Computed values

[HSE06 at r2SCAN's lattice] ordered Hf₀.₅Zr₀.₅O₂ (Pc), O–O defect pair (Oᵢ–Oᵢ), polar orthorhombic phase, Hf and Zr in alternate (001) planes, charge +2, at a 3-fold site of O, C1 symmetry, local vibrational mode: the 2nd highest of 3, mainly a stretch of O-O (remark: its lab check passed, but had no case like this; the structure may be metastable in r2SCAN): harmonic vibrational frequency (96-site supercell, single k-point) = 1007 cm^-1
[G0W0@ωB97X-D3(BJ)//ωB97X-D3(BJ)] gaseous SiF3(NiPr2), name: (diisopropylamino)trifluorosilane: electron binding energy of occupied level 13, numbered downward from the highest with degenerate levels taken together = 16.2 eV, electron binding energy of occupied level 14, numbered downward from the highest with degenerate levels taken together = 16.3 eV, electron binding energy of occupied level 15, numbered downward from the highest with degenerate levels taken together = 16.7 eV, electron binding energy of occupied level 16, numbered downward from the highest with degenerate levels taken together = 17.6 eV, electron binding energy of occupied level 17, numbered downward from the highest with degenerate levels taken together = 17.6 eV, electron binding energy of occupied level 18, numbered downward from the highest with degenerate levels taken together = 17.8 eV
[HSE06-D3(BJ)//r2SCAN+rVV10] α-cristobalite SiO2(101) with 4.9 single silanols per nm², reaction O-InMe2* + H → O-InMe* + CH4 (ligand's removal by a hydrogen atom; following O-H* + InMe3 → O-InMe2* + CH4; the grafted In is bonded to one O and one OH of the surface), 1.63 nm² cell (remark: not checked against measurements; a lower path may exist; an electron probably moves, or a bond changes, on adsorption; the surface has already gained unpaired spins): E_a (from the adsorbed state) = 0.15 eV
[DD-PBE0 on HSE06 geometries] gallium arsenide, Ga–O defect pair (Ga_As–O_As), charge 0, spin 1/2, about C1 symmetry, nucleus: Ga with 1 Ga at 2.37 Å and 3 As at 2.46 to 2.48 Å, 2.37 Å from the atom with the most spin: net unpaired spin inside the atomic Voronoi polyhedron = 0.003 electrons
[rev-vdW-DF2//r2SCAN+rVV10] hydroxylated bixbyite In₂O₃(111) surface with a bridging OH density of 3.4 nm⁻², reaction O-H* + Ti(NMe2)4 → O-Ti(NMe2)3* + HNMe2 (first ligand exchange), 1.78 nm² cell (remark: not checked against measurements; other bonds change too): reaction energy with both reactants and products at infinite separation = -1.53 eV, reaction energy from separated reactants to adsorbed products, before desorption = -2.11 eV, energy of desorption of the gaseous product = 0.57 eV
[HSE06 on r2SCAN geometries] a-In-Zn-O (cation ratio In:Zn = 1:5), Zn atom (bonded to 4 O; 3.60 Å from the defect) at interstitial H (charge -1; as H on metal; nearest metals Zn at 1.7 Å, Zn at 1.7 Å, Zn at 2.6 Å, In at 2.6 Å and In at 3.3 Å) (remark: such values missed their lab check; a learned potential made the glass; usually not the lowest form at this charge; the sign means little, as η is near 1): C_Q (e²qQ/h) of ⁶⁷Zn = -15.2 MHz
[RPBE on rescaled r2SCAN geometries] cubic RuTi (Pm-3m), (110) cleavage, cut between atomic planes 2.17 Å apart, with Ru and Ti outermost on both sides (remark: not checked against measurements): relaxed work of separation W_sep in the 1×1 surface cell (both surfaces combined) = 4.72 J/m², unrelaxed cleavage energy (total for both faces) = 4.97 J/m², maximum traction under rigid separation (estimated at the r2SCAN peak-traction opening) = 31.4 GPa
[HSE] Ge dangling bond (backed by two Si and one Ge) with N in place of the Ge near the interface of SiO2 on relaxed Si0.25Ge0.75(001), 1.4 Å into the Si0.25Ge0.75 from interface 1 (remark: one site in one model): integrated spin density in charge state -2 = 0.00 μ_B, d_min of the N atom (bond to Si, q = -2) = 1.657 angstrom, intrinsic atomic orbital charge, N atom, q = -2 = -1.09 e
[LAK on r2SCAN geometries] amorphous multicomponent oxide with In, Ga and Zn cations in a mole ratio of 1:3:6, In atom (neighbours O at 2.10, 2.11, 2.13, 2.21 and 2.29 Å; nearest metal Zn at 3.19 Å; 4.59 Å from the defect) at an O vacancy holding one H (charge 0; as H on metal; the missing O was bonded to 1 Ga and 3 Zn; nearest metals Zn at 1.5 Å, Zn at 1.9 Å, Zn at 2.3 Å, Ga at 2.5 Å and In at 3.6 Å) (remark: a learned potential made the glass; it may ionize in a larger cell; this form is never the stable one in HSE06): s-projected atomic spin population (PAW sphere) = 0.006 electrons, n_p↑ − n_p↓ within the atomic PAW sphere = 0.004 electrons, l = 2 spin population in the atom's PAW augmentation sphere = 0.001 electrons
[HISS] a Si dangling bond (backed by three N) with added H near the interface of Si3N4 on GaN(1-100), 5.0 Å into the amorphous Si3N4 from interface 2 (remark: one site in one model; a lower structure may be missing; a form with H as a separate proton is probably lower; not checked against measurements): dissociation energy for release of a free H atom, defect charge q = 0 in both initial and final states = 3.88 eV, H BE w.r.t. isolated atom (Fermi level at GaN VB maximum, positive = bound) = 0.00 eV, energy released on binding a free H atom with the Fermi level in the middle of the GaN band gap = 2.03 eV
[r2SCAN with half a core hole] amorphous In-Ga oxide (In:Ga = 1:5), O atom (neighbours Ga at 1.81 Å (which has 4 O), Ga at 1.85 Å (4 O), Ga at 1.97 Å (5 O)), defect-free, quenched sample 1, 1 eV broadening, energy scale calibrated to ZnO's measured peak (remark: not checked against measurements; a learned potential made the glass): O K-edge absorption intensity at the top of peak 1 of 2 (as a cross section) = 1.27 Mb, O K-edge absorption cross section at the 2nd of 2 peaks = 0.49 Mb
[DD-r2SCAN] tetragonal rutile tin dioxide, Hg substituting for Sn (Hg_Sn), in its lowest form at each charge (remark: not checked against measurements): ΔV_rel (q = -1, E_F = E_V) = 7.3 Å3, relaxation volume in charge state -1 with the Fermi level at the conduction band minimum = -1.3 Å3